Computed values

Formula & Space group & Theory & Sommerfeld coefficient [mJ/(mol K²)] \\
\hline
BaOs$_2$P$_2$ & I4/mmm & PBEsol with the coupling to phonons & 5.73 \\